DFT results

- gaseous CrO2HEt, name: ethylhydridodioxochromium: ωB97M-V//ωB97X-D3(BJ) (remark: not checked against measurements; the double hybrid and the other functionals disagree) vertical ionization energy 10.59 eV
- Br atom elimination from YOBr upon gas-phase electron capture to leave the YO⁻ anion: B2GP-PLYP-D3(BJ)//ωB97X-D3(BJ) (remark: not checked against measurements) thermochemical threshold energy at 0 K 2.87 eV
- all-amorphous HfO$_{2}$-on-Al$_{2}$O$_{3}$ stack, O atom (bonded to 3 Hf at 2.04 to 2.21 Å; 5.0 Å from the defect's centre; 4.3 Å into the amorphous HfO2 from the interface) at an O vacancy (charge +1; spin moment 1 μB; 1.7 Å into the amorphous HfO2 from the interface) in a stack: HSE06 ΔSCF (remark: atoms' shifts narrowly missed their lab check; one small model of the interface; the mean of any spin-split line; includes a wider rearrangement of the stack; the carrier is trapped on other atoms nearby) core-level O 1s binding-energy shift (relative to the same atom without the defect) 1.11 eV
- slab model of the orthorhombic Pca21 HfO$_{2}$ (011) surface (free-standing, 8 cation layers), c as the polar axis, 1×2 slab, 1 O²⁻ removed from the negative side and placed on the positive side in each 74 Å² cell: r2SCAN+rVV10 (remark: not checked against measurements; the k-mesh can miss a band edge) electron affinity (from the bulk band edge, polarization's positive face) 1.42 eV, electron affinity (from the bulk band edge, polarization's negative face) 1.64 eV
- the reaction cyclo[C(CCH)CCHCHCHCH]* → cyclo[C(C)CCHCHCHCH]* + CH* on Ru(10-15): rev-vdW-DF2 (remark: this method missed its lab check) activation barrier from the adsorbed reactant 0.98 eV
- molybdenum (Mo) (Im-3m), coherent (112) twin boundary, 3% tensile strain normal to the plane, including the work done against the constant normal stress: PBEsol on r2SCAN geometries (remark: not checked against measurements) fault energy 498 mJ/m²
- gaseous antimony triiodide (SbI3), Sb atom (bonded to 3 I), isolated molecule: r2SCAN on r2SCAN+rVV10 geometries Bader charge of Sb (ground state) 0.96 e, Bader charge of Sb (with the core hole, counting its charge) 0.88 e
- TaNF4 adsorbed on N-terminated ε-TaN(10-11): rev-vdW-DF2 (remark: this method missed its lab check) formation energy (against Ta(s), HF(g), NH3(g) and H2(g)) -8.48 eV
- corundum (alumina), ruthenium atom occupying an aluminum lattice site, net magnetization 2 μB (q = +1), 1 μB (q = 0): DD-r2SCAN transition level above valence band (+1/0) 3.64 eV, transition level below conduction band (+1/0) 6.51 eV
- gas-phase dissociation pyridazine⁺ → C4H3N2⁺ (SMILES [c]1ccnnc1) + H: ωB97M-V//ωB97X-D3(BJ) (remark: not checked against measurements; spin-contaminated) dissociation energy at 0 K 4.68 eV
- am-Ga$_{2}$O$_{3}$, Ga atom (with a share of the trapped electrons; neighbours O at 1.95, 1.95, 2.04 and 2.05 Å; nearest metal Ga at 2.42 Å; 2.61 Å from the defect) at interstitial H (charge -1; as a hydroxyl; nearest metals Ga at 2.6 Å, Ga at 2.6 Å, Ga at 2.8 Å, Ga at 2.9 Å and Ga at 3.1 Å): HSE06 on r2SCAN geometries (remark: such values missed their lab check; a learned potential made the glass; metals trap two of the electrons, and in HSE06 such forms are almost never as stable as charge +1; includes a lasting rearrangement of the glass; the sign means little, as η is near 1) quadrupole coupling C_Q of ⁷¹Ga -21.9 MHz, field-gradient asymmetry η 0.97
- the gas-phase reaction MoO2(iPr-amd)2 + H2 → MoO2H(iPr-amd) + HiPr-amd, iPr-amd: N,N'-diisopropylacetamidinato: ωB97M(2)//PBE0-D3(BJ) (remark: not checked against measurements) reaction enthalpy at 298 K 89.3 kJ/mol
- [TaO(NH$_{3}$)(OH)$_{3}$(H$_{2}$O)] (solvent: water), geometry: distorted octahedral, multiplicity: 1: B3LYP-D4/C-PCM with no outer waters bond length from Ta to ammonia 2.320 Å, bond length from Ta to oxo 1.770 Å, shortest bond length from Ta to hydroxide 1.978 Å, longest bond length from Ta to hydroxide 1.994 Å, bond length from Ta to water 2.418 Å
- solid Sn(dmae)2, molecular crystal, space group Aea2, 2 formula units per primitive cell: rev-vdW-DF2 mean Sn-O bond length 2.111 Å, mean Sn-N bond length 2.497 Å, shortest intermolecular O-H contact 2.38 Å, shortest intermolecular C-H contact 2.78 Å, shortest intermolecular H-H contact 2.25 Å
- 5-layer stack of BN in Ab Bc Ca Bc Ab stacking, stacking listed bottom to top, anions in uppercase: LDA (remark: not checked against measurements) mean electrostatic potential at layer 2's atoms minus layer 1's (from the bottom) 163.4 mV, mean electrostatic potential at layer 3's atoms minus layer 2's (from the bottom) 141.9 mV, mean electrostatic potential at layer 4's atoms minus layer 3's (from the bottom) -141.9 mV, mean electrostatic potential at layer 5's atoms minus layer 4's (from the bottom) -163.4 mV
- initially bare Si(100), with buckled dimers (p(2×2)), then modified (added Cl: 10.2 per nm²), recoil ejection of SiCl3 from the surface, kick along the outward normal to the group SiCl3 as a whole, which has 1 Si-Si bond to the surface and whose Si lies 1.03 Å below the highest atom, 1.18 nm² cell at 0 K, one trajectory after a recoil of 3.347 eV: r2SCAN molecular dynamics gain in potential energy (at 23.68 fs) 0.50 eV, gain in potential energy (at 55.48 fs) 1.49 eV, gain in potential energy (at 91.25 fs) 2.32 eV, gain in potential energy (at 158.82 fs) 2.80 eV
- magnesium oxide (MgO) (Fm-3m), sulfur atom occupying an oxygen lattice site, charge-state-specific ground-state geometry: HSE06 (remark: the supercell may bias an open shell's anisotropy; not checked against measurements) transition level above the valence band top at a hydrostatic volume change of -1.5% (+2/+1) 0.386 eV, transition level above the valence band top at a hydrostatic volume change of +1.5% (+2/+1) 0.539 eV, transition level above the valence band top at -2% biaxial strain in the (001) plane in the most favourable orientation (+2/+1) 0.309 eV, transition level above the valence band top at -1% strain under uniaxial stress along [110] in the most favourable orientation (+2/+1) 0.446 eV, transition level above the valence band top at +1% strain under uniaxial stress along [110] in the most favourable orientation (+2/+1) 0.517 eV
- gallium-doped SiGe (F-43m) with a dopant concentration of 8.7×10²⁰ atoms/cm³ (3.7% of the germanium replaced), neutral dopants arranged periodically in an ordered alloy, cell fixed to the undoped r2SCAN cell: r²SCAN (remark: not checked against measurements) change from spin-orbit coupling in the Fermi level's depth in the band (undoped host with as many holes in rigid bands) 0.055 eV
- Y-doped layered hexagonal GaN (8.33% of cation sites, layers held flat), pinned to the wurtzite polymorph's (0001) surface mesh, biaxial in-plane strain of +3%, cation disorder from a single Ga$_{44}$Y$_{4}$N$_{48}$ SQS: r2SCAN+rVV10 volume per cation site 22.99 Å³, c/a ratio 1.440, mean in-plane stress (positive if tensile) -3.9 GPa
- the gas-phase reaction Ru(EtCp)(dmpd) + HF → Ru(EtCp)F + Hdmpd, dmpd: 2,4-dimethylpentadienyl: CCSD(T)//PBE0-D3(BJ) (remark: not checked against measurements) reaction enthalpy at 298 K 187.0 kJ/mol
- W(CO)$_{5}$(PH$_{3}$)(g) dissociating to W(CO)$_{5}$(g) and PH$_{3}$(g): PBE0-D3(BJ)//ωB97X-D3(BJ) (remark: not checked against measurements) bond dissociation energy at 0 K 1.74 eV
- melt-quenched amorphous InGaZnO$_{4}$ (quench rate 3 K/ps), Zn atom (bonded to 4 O; to 5 O without the defect; 2.52 Å from the defect) at an O vacancy (charge 0; the missing O was bonded to 1 In, 1 Ga and 2 Zn; nearest metals Ga at 1.6 Å, Zn at 1.9 Å, Zn at 2.5 Å, In at 2.5 Å and Ga at 3.5 Å): HSE06 on r2SCAN geometries (remark: such values missed their lab check; a learned potential made the glass) quadrupole coupling C_Q of ⁶⁷Zn -31.9 MHz
- interstitial H at the Σ3 (112)[1-10] symmetric tilt grain boundary in L12 Al3Sc, one impurity atom per 1.64 nm²: RPBE (remark: not checked against measurements) segregation energy from an interstitial site in bulk Al3Sc (negative if bound) (most stable site) -0.68 eV
- methylated amorphous SiO$_{2}$ with 2.8 × 10¹⁴ Si-CH$_{3}$/cm² and 1.4 × 10¹⁴ OH/cm² (SiOCH model), (ethylcyclopentadienyl)(pyrrolyl)ruthenium adsorbed on a full inhibitor layer of bis(dimethylamino)dimethylsilane (bound by SiMe2(NMe2)2 + H* → SiC4H12N* + C2H7N; 0.7 per nm²), 1.45 nm² supercell: rev-vdW-DF2//r2SCAN+rVV10 (remark: not checked against measurements; one patch of a glass that a learned potential made; the slab may have a lower form) molecular adsorption energy (negative if bound) -0.64 eV
- N atom at the Cu/Ta$_{2}$N coincidence interface with Cu(111) parallel to Ta-terminated trigonal Ta$_{2}$N(0001), solute coverage 1 atom per 0.72 nm², 13:9 coincidence cell, 13.9° rotation, Ta$_{2}$N strained -1.2% and -1.2%: r²SCAN (remark: this method missed its lab check; an idealized interface, with no sites tried inside the Ta2N; the conductor would break within itself first) Rice-Wang change in the work of separation per solute atom (negative if embrittling) (solute on the Ta2N fracture surface) -1.82 eV, change in the work of separation per area (solute on the Ta2N fracture surface) -0.41 J/m²
- amorphous mixed oxide of indium, gallium and zinc in the atomic proportions 4:1:1, O atom (bonded to 3 In and 1 Zn; 2.99 Å from the defect) at interstitial H (charge -1; as H on metal; nearest metals In at 1.9 Å, In at 2.1 Å, In at 2.9 Å, In at 3.0 Å and Zn at 3.4 Å): r²SCAN (remark: not checked against measurements; a learned potential made the glass; usually not the lowest form at this charge; without the cell's charged background, about 0.2 eV higher per unit of positive charge; with the core hole its sign may differ) initial-state O 1s binding-energy shift (relative to its element's mean in the defect-free film) 0.19 eV, initial-state O 1s binding-energy shift (relative to the same atom without the defect) -0.16 eV
- splitting of CH$_{2}$C(O)CC(CH)O* into co-products CH$_{2}$C(O)CCO* and CH* on the (211) face of iridium: optB88-vdW//rev-vdW-DF2 (remark: not checked against measurements) reaction energy (each species adsorbed separately) -0.05 eV
- β-ZrF4(100) with one added ZrF4 unit, 1.54 nm² cell: HSE06-D3(BJ)//r2SCAN+rVV10 highest occupied level of the slab (relative to vacuum) -11.74 eV, lowest unoccupied level of the slab (relative to vacuum) -4.99 eV
- amorphous mixed oxide of indium, gallium and zinc in the atomic proportions 2:1:1, O atom (bonded to 1 In, 1 Ga and 2 Zn at 1.91 to 2.13 Å), quenched structure 5, no defects: r2SCAN with semicore states (remark: such values missed their lab check; a learned potential made the glass; the sign means little, as η is near 1) quadrupole coupling C_Q of ¹⁷O 2.58 MHz
- amorphous Si$_{3}$N$_{4}$ with one added Ir atom, q = +1, cell-to-cell mean: DD-PBE0 on r2SCAN geometries (remark: not checked against measurements; a learned potential made the glass; the guest binds to a flaw of the glass in some cells; a lower path may be missing) barrier to migrate 10 Å from its lowest site 3.96 eV
- organosilicate glass (SiCOH) with one methyl group to three Si (modelled as Si30C10O55H30), reaction Si-O + H2O → Si-OH + H-O of one molecule with one Si-O bond, at one 1.64 Å bond picked for a low transition state, with the attacked Si bonded to 3 O and 1 C, and the leaving O to 2 Si at an angle of 124° to the bond: r2SCAN+rVV10 (remark: the glass is a bond-switching model) zero-point correction to the energy of the molecule beside the bond before it reacts (relative to the free gas and the empty glass) 0.08 eV, zero-point correction to the transition-state energy (relative to the free gas and the empty glass) 0.00 eV, zero-point correction to the reaction energy (from the free gas and the empty glass) 0.11 eV
- reactant complex of the gas-phase reaction MoH2Cp2 + Si(OH)(OSiH3)3 → MoHCp2(OH) + SiH(OSiH3)3, singlet; second reactant: a molecular model of a lone silanol; surface modeled: silica: ωB97X-D3(BJ) entropy at 298 K and 1 bar relative to the separated reactants -203.3 J/(mol K), total Hirshfeld charge on the first reactant's atoms 0.15 e